Simulation summary

ScCdInO4 (R3m), +2.4% biaxial strain in the (0001) plane, other dimensions held by AM05 → strain energy per atom 15.87 meV atom⁻¹, average of the two in-plane principal stresses (tension taken as positive) 7.119 GPa